Computed values

At the rVV10 level, AuGaTe2 in P1 (-1% biaxial strain in the (001) plane) shows a softest optical mode frequency at q = 0 (negative if unstable) of 24.10 cm⁻¹.